| Compound | Space group | Case | Method | Result |
|---|---|---|---|---|
| IrBa2O4 | I4/mmm | element: H | DFT-r2SCAN | mean hydrogen binding energy at interstitial sites 0.54 eV; volume expansion upon H insertion 15.2 % |
| Pt8PTe7 | R3m | element: H | DFT-r2SCAN | mean hydrogen binding energy at interstitial sites 0.32 eV; volume expansion upon H insertion 0.4 % |
| Ta2La9PoO21 | C2/m | element: H | r2SCANh | mean hydrogen binding energy at interstitial sites 0.95 eV; volume expansion upon H insertion 0.9 %; hydrogen uptake in atoms per formula unit 0.5; computed bandgap of the H-filled structure 1.24 eV |
| N6H24Tl3Mg8RuF27 | P1 | element: H | DFT-HSE06 | mean hydrogen binding energy at interstitial sites -0.95 eV; volume expansion upon H insertion 3.5 %; computed bandgap of the H-filled structure 2.95 eV |